First-principles data

Within r2SCAN meta-GGA, GeRhSc (P-62m) is found to have a volume of 16.4 Å³ per atom. MgGe2O5 (Cmcm) was studied in SG4, where its volume equals 10.7 Å³ per atom. Au3Si2Y (P6/mmm) was studied in DFT-LDA, where its volume equals 18.1 Å³ per atom. GaInP2 (P3m1) ((0001) in-plane biaxial strain of -0.75%) was studied in r2SCAN meta-GGA, where its volume equals 22.7 Å³ per atom.